the reaction acac* + HI* → Hacac* + I* on Ni(111), Hacac: acetylacetone (enol), acac: acetylacetonate by optB88-vdW//rev-vdW-DF2 (remark: the same calculation in rev-vdW-DF2 missed its lab check) -> activation barrier from the separately adsorbed reactants 0.05 eV
Mg-Hf co-doped h-BN-like AlN (8.33% Mg, 8.33% Hf of cation sites), constrained to be planar, stress-free, one quasi-random Al40Mg4Hf4N48 cell by r2SCAN (remark: not checked against measurements) -> lattice constant a 3.350 Å, lattice constant c 4.230 Å